According to r²SCAN, Mg substituting for Ti at the (011) twin boundary in C54 TiSi2 (most stable site, one solute atom per 1.13 nm², with a the shortest axis and c the longest) has a shortest Mg–Si interatomic distance involving the solute of 2.74 angstrom, a shortest Mg–Ti interatomic distance involving the solute of 3.09 angstrom, a Bader charge of solute Mg of 1.62 e and a magnesium solute atomic volume from Voronoi analysis of 16.5 Å³.